When the band of the rock of GeH3 bonded to Si (mixed with the motion of the slab's own bonds; 2 modes per cell) at the reacting site after the step GeH4(g) → GeH3* + H* (at two bonded surface atoms (bare Si and bare Si)) on Si(110) slab with H atoms on the remaining surface sites (cell area 1.3 nm²) is calculated with GGA-PBEsol (remark: not checked against measurements; the product may have lower forms; rough, from few k-points), the IR intensity per cell summed over both in-plane directions is 2.4 km/mol.